| Formula | Space group | Case | Functional | Mean Ge 3d5/2 core-level shift due to screening [eV] |
|---|---|---|---|---|
| ScGeSbTe4 | Pnma, #62 | element: Ge | r²SCAN | -0.02 |